First-principles data

| Formula | Space group | Case | Method | Remark | Result |
|---|---|---|---|---|---|
| Mg4ZnIn5 | P4/mmm | (101) surface, 6.3 Å film | DFT-HSE06 | - | work function 3.97 eV |
| Ag1 Ca1 Ge1 Ni1(101) slab | P4/nmm, tetragonal | 11.0-Å-thick slab | DFT-PBEsol | - | surface energy 0.61 J/m² |
| Sc2Te3 | C2/m | (010) surface, 6.1 Å film | HSEsol | - | electron affinity 3.88 eV |
| B5N4P | Imm2 | C substituting for N (site 2 of 2), 1 in 20 | DFT-r2SCAN | - | lattice constant a 2.660 Å; lattice constant b 13.60 Å; lattice constant c 3.842 Å; mean distance from the doped site to its 4 nearest neighbours 1.595 Å; change in volume per atom -0.041 % |
| Ag3 C6 K2 N6 Na1 | P-31m, trigonal | neutral Ag vacancy defect (Vac(Ag)), supercell size: 36 atoms | DFT-r2SCAN | - | mean outward shift of the defect site's first shell of neighbours 0.192 Å; largest shift of a host atom 0.917 Å |
| ordered Hg0.25Zn0.75S0.25Se0.75 | P1, triclinic | neutral S-on-Se antisite (S(Se)) (next to 1 Hg and 3 Zn), relative to the pure elements, supercell of 32 atoms | DFT-HSE06 | - | defect formation energy -0.05 eV |
| C8 Mg7 N16 Y1 | C2/m, monoclinic | intermediate pair | DFT-HSE06 | - | computed gap between filled and empty levels 2.369 eV |
| Au1 Cu1 In1 Sn3 | P3m1, trigonal | - | DFT-r2SCAN | - | lattice constant a 4.417 Å; lattice constant c 16.61 Å |
| CaF2-type PtAl2 | - | Ag dopant on an Al site (Ag(Al)), 1 out of 16 | AM05 | - | density of states within about 0.4 eV of the Fermi level 0.392 states/eV per atom |
| Al2 Mo1 N2 Zr3(11-20) slab | P3m1, trigonal | 6.4-Å-thick slab | DFT (LDA) | - | density of states within about 0.2 eV of the Fermi level 0.670 states/eV per atom |
| S1 Se2 Zn3 | I-4m2, tetragonal | - | DFT-PBEsol | - | energy of formation -0.72 eV per atom |
| Cu3Nb2O8 | P-1 | (010) surface, 14.4 Å film | DFT-HSE06 | not the ground state | net moment 0.23 μB per atom |